DFT results

We ran r²SCAN+rVV10 on Tl2NpBr6 in P-31m and found that its n(Br 4p) per atom summed over filled states is 5.2 and its occupied Br 4p band centre relative to the VBM is -2.18 eV.
We ran r²SCAN on Au5Zn4In in P4/mmm and found that its n(In 5p) per atom summed over filled states is 2.4 and its centre of gravity of the occupied In 5p states with respect to the Fermi energy is -4.30 eV.
When Ba2ZnSbS5 in Cmc21 is calculated with r²SCAN+rVV10, the n(Ba 5p) per atom summed over filled states is 6.0, the centre of gravity of the occupied Ba 5p states with respect to the Fermi energy is -12.31 eV, the n(Zn 3d) per atom summed over filled states is 10, the centre of gravity of the occupied Zn 3d states with respect to the Fermi energy is -6.42 eV, the n(Sb 5s) per atom summed over filled states is 1.7 and the centre of gravity of the occupied Sb 5s states with respect to the Fermi energy is -9.24 eV.
When 6H-perovskite Ba3ZnSb2O9 is calculated with r²SCAN, the n(Sb 5p) per atom summed over filled states is 1.1, the occupied Sb 5p band centre relative to the VBM is -4.15 eV, the n(O 2p) per atom summed over filled states is 5.2 and the occupied O 2p band centre relative to the VBM is -1.80 eV.
We ran r²SCAN on ZrPdAs2 in P4/nmm and found that its n(Zr 4d) per atom summed over filled states is 3.0, its centre of gravity of the occupied Zr 4d states with respect to the Fermi energy is -2.86 eV, its n(Pd 4d) per atom summed over filled states is 9.3, its centre of gravity of the occupied Pd 4d states with respect to the Fermi energy is -3.16 eV, its n(As 4s) per atom summed over filled states is 1.6 and its centre of gravity of the occupied As 4s states with respect to the Fermi energy is -11.50 eV.
We ran r²SCAN on Nb2MoSb in Ama2 and found that its n(Sb 5p) per atom summed over filled states is 3.3 and its centre of gravity of the occupied Sb 5p states with respect to the Fermi energy is -4.76 eV.
We ran r²SCAN+rVV10 on La3MnAlSe7 in P63 and found that its n(Se 4p) per atom summed over filled states is 4.7 and its occupied Se 4p band centre relative to the VBM is -2.28 eV.
When NaCa2InCl8 in P2/m is calculated with r²SCAN+rVV10, the n(In 5s) per atom summed over filled states is 0.8, the occupied In 5s band centre relative to the VBM is -6.11 eV, the n(In 5p) per atom summed over filled states is 1.4, the n(Cl 3p) per atom summed over filled states is 5.6 and the occupied Cl 3p band centre relative to the VBM is -1.18 eV.
When Y2ScAuO in P4/mmm is calculated with r²SCAN, the n(O 2p) per atom summed over filled states is 4.9 and the centre of gravity of the occupied O 2p states with respect to the Fermi energy is -6.76 eV.
When CsSi in P-43n is calculated with r²SCAN, the n(Cs 5p) per atom summed over filled states is 5.9, the occupied Cs 5p band centre relative to the VBM is -9.57 eV, the n(Si 3p) per atom summed over filled states is 3.1 and the occupied Si 3p band centre relative to the VBM is -1.49 eV.
When C14H42CdN4O16 in C2 is calculated with r²SCAN+rVV10, the n(C 2p) per atom summed over filled states is 2.6, the occupied C 2p band centre relative to the VBM is -4.88 eV, the n(O 2p) per atom summed over filled states is 4.9 and the occupied O 2p band centre relative to the VBM is -3.56 eV.
We ran r²SCAN on CaPd6Pt6 in Immm and found that its n(Pd 4d) per atom summed over filled states is 9.3, its centre of gravity of the occupied Pd 4d states with respect to the Fermi energy is -2.39 eV, its n(Pt 5d) per atom summed over filled states is 8.9 and its centre of gravity of the occupied Pt 5d states with respect to the Fermi energy is -3.34 eV.